chalcopyrite CuGaTe2 (space group I-42d) (temperature: 300, carriers: holes, doping: 19) was studied in r2SCAN, where its p-type power factor anisotropy at 300 K (AMSET, best-axis peak over worst-axis value at the same doping) equals 1.1, its peak p-type ZT at 300 K with an assumed lattice thermal conductivity equals 0.53, its hole deformation potential equals 2.4 eV and its ion-clamped dielectric constant passed to AMSET equals 11.5.